Simulation summary

CsTlBr3 (Pm-3m) by r2SCAN meta-GGA → electronic DOS in a window of about ±0.2 eV centered on the Fermi energy 0.228 states/eV per atom